Compound & Symmetry & System & expt. & Functional & Remark & Result \\
\hline
CdHfCl₆ & R-3m, #166 & - & - & GGA-PBE & - & harmonic average of the effective mass of holes over crystal directions 3.784 m0 \\
zinc-blende AlAs & - & uniaxial strain ∥ [111]: -1.5% & - & GGA-PBE & - & harmonic average of the effective mass of holes over crystal directions 0.231 m0; strain energy 2.065 meV per atom; σ (uniaxial, tension positive) -1.839 GPa \\
SiGeN$_2$O & P2$_1$, no. 4 & - & - & GGA-PBE & doubtful & harmonic average of the effective mass of holes over crystal directions 6.858 m0 \\
TiO$_2$ & Fd$\bar{3}$m, no. 227 & - & TiO2 (anatase, I41/amd): hole mass 0.8 m_e & LDA & doubtful & harmonic average of the effective mass of holes over crystal directions 1.252 m0 \\